DFT results

## AlLa2Zn5 (Amm2)
r²SCAN+rVV10 results
V/N: 20.1 Å³ per atom

## BeO3Zn2 (Imm2)
hybrid DFT (HSE06) results
V/N: 10.0 Å³ per atom